According to rev-vdW-DF2, the elementary step cyclo[C(CH2CH3)(O)CCHCHCH]* + O* -> cyclo[C(CH2CH3)(O)CCCHCH]* + OH* on the Ru(10-15) surface has a C-H distance in the transition state (breaking bond) of 1.47 Å, a H-O distance in the transition state (forming bond) of 1.33 Å, a magnitude of the transition state's imaginary frequency (rigid slab) of 1667 cm-1, a net Bader charge on the adsorbate in the transition state of -1.82 e and a zero-point correction to the forward barrier of -0.16 eV.
According to HSE06-D3(BJ)//r2SCAN+rVV10, the reaction Ge2H6(g) → Ge2H5* + H* (dissociative adsorption) at two neighbouring rebonded atoms at a step's foot (bare Si and bare Si) on bare Si(001)-(2×1) surface with rebonded SB steps (surface cell area 4.73 nm²) (remark: not checked against measurements; a structure isn't fully relaxed; the steps were kept buckled, though a level form with spins is lower in some methods) has a reaction energy (from the separated reactants to the product) of -2.89 eV.
According to r2SCAN-D4/SMD//B3LYP-D4 with 12 explicit outer waters, the aqueous half-reaction [Ce(C2H4O2)(OH)(H2O)7]³⁺ + e⁻ ⇌ [Ce(C2H3O2)(H2O)7]²⁺ + H2O (ligand, in any protonation state: acetate) (remark: the method's mean absolute error on like measurements is 0.30 V; Ce's f orbital was held fixed, which can move it by several kJ/mol) has a standard reduction potential vs SHE of 1.01 V.
At the r2SCAN+rVV10//rev-vdW-DF2 level, scission of CH3C(O)CHC(CH2)O* into CH3C(O)CHCCH2* and O* on the (011) face of IrSi terminated by Si (axes b < a < c) (remark: the same calculation in rev-vdW-DF2 missed its lab check) shows an activation barrier from the adsorbed reactant of 1.60 eV.
According to ωB97M-V/SMD//B3LYP-D4 with no outer waters, [Fe(C3H5NO2S)(H2O)3]⁺(aq) (octahedral, sextet, ligand bound by 1 amine N, 1 carboxyl O and 1 thiol S; ligand, in any protonation state: L-cysteinate) (remark: a ligand is largely a radical, so the oxidation state is only formal) has an intrinsic atomic orbital charge on Fe of 1.73 e, an intrinsic atomic orbital charge on the L-cysteinate ligand of -1.05 e, a mean intrinsic atomic orbital charge per water ligand of 0.11 e, an intrinsic atomic orbital charge on the most positive H of 0.446 e and a spin population on Fe of 4.18.
At the r2SCAN level, an extra Zn atom in hydrogenated amorphous silicon carbide (SiC:H) with 42% H (charge 0, mean over cells' lowest sites) (remark: the glass is a bond-switching model) shows a net spin moment of 0 μB.
At the optB88-vdW//rev-vdW-DF2 level, the loss of one I ligand from Al(CH3CH(CH2)CH3)I2* to form Al(CH3CH(CH2)CH3)I* and I* on Al3Ta(110) with Al termination (remark: the same calculation in rev-vdW-DF2 missed its lab check) shows an activation barrier from the adsorbed reactant of 0.27 eV and an energy of the transition state relative to the gas-phase reactant of -2.07 eV.
According to r2SCAN+rVV10, a Si atom (bonded to H and 3 Cl, and to O and Ir of the surface) of intact adsorbed SiHCl3 on Ir(111), with a quarter layer of O in fcc hollows (2×2) (coverage 0.98 per nm²) (remark: partly dissociated, with a bond stretched by over 18%; at best metastable, as a reacted form is lower) has a bond length Si-H of 1.47 Å, a shortest bond length Si-Cl of 2.12 Å, a longest bond length Si-Cl of 2.40 Å, a bond length Si-O (to the surface) of 1.83 Å, a bond length Si-Ir (to the surface) of 2.46 Å and a height above the adsorbate-free surface's top heavy atom of 1.3 Å.
At the rev-vdW-DF2 level, the surface reaction cyclo[C(CH2CH3)(SiCl2)CHCHCHCH](ads) → EtCp(ads) + SiCl2(ads) on Ni-terminated δ-Ni2Si(100) (b < a < c setting) (remark: not checked against measurements) shows a reaction energy (each species adsorbed separately) of -0.12 eV.
According to r2SCAN+rVV10//rev-vdW-DF2, the reaction CH2NH2* → CH2* + NH2* on Al-terminated γ-TiAl(110) (remark: the same calculation in rev-vdW-DF2 missed its lab check; the slab's lower magnetic state isn't used) has an activation barrier from the adsorbed reactant of 0.82 eV.
According to r2SCAN+rVV10, a C atom (in C2H2F3O2; bonded to 3 F and C) of reacted CF3COOH (turned into C2H2F3O2 (with H from the slab, on Si)) on Si0.5Ge0.5(100)-(2×1):H with one H per dimer atom (coverage 0.82 × 10¹⁴ cm⁻²) (remark: one random arrangement of the alloy; other products may be lower) has a shortest bond length C-F of 1.34 Å, a longest bond length C-F of 1.35 Å, a bond length C-C of 1.53 Å and a height above the adsorbate-free surface's top heavy atom of 3.4 Å.
At the harmonic transition-state theory on r2SCAN+rVV10//rev-vdW-DF2 level, the surface reaction WOCl4(ads) + SiH3(ads) → WOCl3(ads) + SiH3Cl(ads) on W(110) (remark: the same calculation in rev-vdW-DF2 missed its lab check on barriers) shows a log10 of the forward rate constant in s⁻¹ (200 °C, per site at unit coverages) of 4.7, a log10 of the forward rate constant in s⁻¹ (300 °C, per site at unit coverages) of 6.1, a log10 of the forward rate constant in s⁻¹ (400 °C, per site at unit coverages) of 7.1 and a log10 of the backward rate constant in s⁻¹ (300 °C, per site at unit coverages) of 2.1.
At the PBEsol + dilute-defect thermodynamics level, CuAl in C2/m (0.2 at.% excess Al, cell with β = 125°) (remark: the same calculation in r2SCAN missed its lab check on diffusion in compounds; a lower path may exist) shows an effective activation energy at 300 °C of diffusion by the Al antisite-vacancy pair, formation plus migration (along a) of 1.37 eV and an effective activation energy at 300 °C of diffusion by the Cu antisite-vacancy pair, formation plus migration (along a) of 3.78 eV.
At the r2SCAN on HSE06 geometries level, a F_{i}-F_{i} pair in alpha-GaN (charge -1, spin 1/2, about Cs symmetry, nucleus: N with 3 Ga at 1.90 to 1.96 Å, with the most spin) (remark: in a test radical the isotropic part was over 25% off the all-electron value) shows an isotropic ¹⁴N hyperfine coupling a of 58.6 MHz and an axial ¹⁴N hyperfine coupling b (A∥ = a + 2b) of 39.7 MHz.
At the r2SCAN level, O vacancy with added H near the amorphous Al2O3/amorphous In3GaZn2O8 interface (5.2 Å into the a-Al2O3 from interface 1) (remark: one site in one model; the passivant doesn't stay bonded at the defect; this method missed its lab check) shows a O-H bond length (charge state +3) of 0.973 Å, a harmonic O-H stretch wavenumber (charge state +3) of 3578 cm-1, an anharmonic O-H stretch wavenumber (charge state +3) of 3352 cm-1, a harmonic O-D stretch wavenumber (charge state +3) of 2605 cm-1 and an anharmonic O-D stretch wavenumber (charge state +3) of 2485 cm-1.
According to ωB97M-V//PBE0-D3(BJ), gaseous Ir(allyl)(C2H4)2 has a ground-state spin multiplicity of 1.
At the PBEsol level, the band of the Si-O stretch of O bonded to Hf and Si (mixed with the Hf-O stretch of O bonded to Hf and Si; one mode per cell) at the reacting site after the step Hf-O-H* + HfCl4 → Hf-O-HfCl3* + HCl (earlier: HfCl4 binds at O-H and loses Cl as HCl, then H2O replaces the grafted group's Cl with OH, releasing HCl (three times)) on low-cristobalite SiO2(101) (single-silanol coverage: 4.9 nm⁻²) (1.6 nm² supercell) (remark: such values missed their lab check in r2SCAN+rVV10; the product may have lower forms) shows a harmonic wavenumber of 1013 cm-1.
At the PBEsol (partly with r2SCAN force constants) + T-matrix and Boltzmann transport level, S_{O} in monoclinic HfO2 in P21/c (threefold-coordinated O site, neutral charge state, S relaxed off-site, defect concentration 1 × 10²⁰ cm⁻³, directionally averaged) (remark: the same calculation in r2SCAN missed its lab check; the host's anharmonic force constants fit less well than usual) shows a reduction of the lattice thermal conductivity at 300 K of 15 % and an added thermal resistivity at 300 K of 13 m K/kW.
At the harmonic transition-state theory on RPBE//rev-vdW-DF2 level, CH3CH(ads) → CH3C(ads) + H(ads) on Si-terminated tetragonal WSi2(112) (remark: the surface itself rearranges) shows a log10 of the forward rate constant in s⁻¹ (200 °C) of 5.6, a log10 of the forward rate constant in s⁻¹ (300 °C) of 7.0 and a log10 of the forward rate constant in s⁻¹ (400 °C) of 7.9.
At the transition-state theory on optB88-vdW//r2SCAN+rVV10 level, the reaction [C2H5S]* + MoO2Cl2 → Cl* + [C2H5S]MoO2Cl at a full inhibitor layer of ethanethiol (bound by EtSH + OH* → C2H5S* + H2O; 4.5 per nm²), less one molecule per cell, on a-Al2O3 with a surface OH coverage of 7.2 per nm² (1.11 nm² periodic slab, gas held at 10 Pa) (remark: not checked against measurements; one patch of a glass that a learned potential made; the slab has a lower form; with estimated vibrations) shows a log10 of the rate constant of the reaction from the adsorbed state in s⁻¹ (400 °C) of 7.7.
According to ωB97M-V//ωB97X-D3(BJ), the gas-phase dissociation W(NtBu)2 → W(NtBu) + NtBu (remark: not checked against measurements; spin-contaminated) has a bond dissociation energy at 0 K of 5.20 eV.
According to rev-vdW-DF2, the surface reaction MoO2F2(ads) + AlH3(ads) → AlH3F(ads) + MoO2F(ads) on Mo(110) (remark: this method missed its lab check; a much lower path may exist; DFT didn't follow the whole path; a reactant or product has no intact minimum) has an activation barrier from the separately adsorbed reactants of 1.22 eV.
According to scalar-relativistic r2SCAN, an isolated pair of neutral Zn and Zr atoms (lowest electronic state found, positive if the Zr end is positive) has a dipole moment (1.3 Å apart) of 4.45 D, a dipole moment (1.4 Å apart) of 3.33 D, a dipole moment (1.5 Å apart) of 2.41 D, a dipole moment (1.6 Å apart) of 2.38 D, a dipole moment (1.8 Å apart) of 1.99 D and a dipole moment (2 Å apart) of 1.38 D.
According to TASK, O vacancy near the amorphous ZrO2/amorphous Al2O3 interface (distance to interface 1 = 5.4 Å, in a-ZrO2, Zr coordination number 3) (remark: one site in one model; a lower structure may be missing; the same calculation in HSE06 missed its lab check) has an effective correlation energy U (charge +1) of -0.02 eV.